Calculations on V2NiSi2 (space group C2/m, #12) with HSE (remark: doubtful: it includes the strain energy of another functional's geometry) yield a formation energy from the elements of -0.5 eV/atom.